Crystal, Space group, experimental value, Functional, Result
LaCu2GeSi, I4mm, -, AM05, atomic volume 17 Å^3/atom
Ag2ScInS4, I-4, -, vdW-DF-C09, theoretical energy band gap 1.6 eV
SrNiSn3, Fmm2, "SrNiSn3 (I4mm): band gap = 0 eV (a metal, no gap)", AM05, theoretical energy band gap 0.0 eV
Rh3P3I4Cl2, Cm, -, LDA, G_H 15.93 GPa; isotropic Young's modulus in the Voigt–Reuss–Hill (VRH) scheme 42.30 GPa; max. Γ phonon freq. (computed cell) 536.6 1/cm; energy relative to the composition-weighted average of RhPCl2 and RhPI2 in their P3m1 forms -1.725 meV/atom; isotropic Poisson ratio (VRH) 0.328